DFT results

compound & case & theory & remark & result \\
\hline
Ti(HF)NF$_2$(ads) → TiNF$_2$(ads) + HF(ads) on mixed-terminated (N/Ti) TiN(100) & - & harmonic transition-state theory on rev-vdW-DF2 & this method missed its lab check on barriers; a bond is so stretched that an adsorbate may be little more than its pieces; freeing the products takes more than this barrier; a reactant or product has no intact minimum & log10 of the forward rate constant in s⁻¹ (200 °C) 11.0; log10 of the forward rate constant in s⁻¹ (300 °C) 11.4; log10 of the forward rate constant in s⁻¹ (400 °C) 11.7 \\
the gas-phase reaction Hf(CH3O)(MeCp)2(CH3) + SiH3NHSiH3 → Hf(N(SiH3)2)(MeCp)2(CH3) + CH3OH & second reactant: a molecular model of an imide bridge; surface modeled: silicon nitride & ωB97M-V//ωB97X-D3(BJ) & not checked against measurements & activation enthalpy at 298 K (from separated reactants, singlet path) 50.8 kJ/mol \\
nitrogen incorporated in place of oxygen in a low-density amorphous InGaZnO$_4$ network (mass density 4.75 g/cm³) & O site with initial bond lengths O–Zn 1.95, 2.00, 2.05 Å and O–In 2.06 Å, Fermi level at the CBM, chemical potentials from ½N$_2$ and ½O$_2$ & HSE06 hybrid DFT & a learned potential made the glass; not checked against measurements, and a related check on crystals missed; a single hole may be bound too weakly; one site in one model & formation energy (charge 0) 4.89 eV \\
decomposition of adsorbed CH$_3$CH$_2$CH to adsorbed CH$_3$CH$_2$C and adsorbed H on the silicon-terminated (10$\bar{1}$1) face of hexagonal MoSi$_2$ & - & RPBE//rev-vdW-DF2 & not checked against measurements & reaction energy (each species adsorbed separately) 0.51 eV \\